initially bare 4H-SiC(11-20) after adsorption of 29.8 F per nm², removal of one surface atom as SiF3(g), periodic surface cell, 1.07 nm² in area by HSE06//r²SCAN+rVV10 (remark: not checked against measurements; a rebuilt layer, which a real surface needn't reach; an upper bound) → removal energy of the most easily removed site found, with surface species providing any ligands 0.30 eV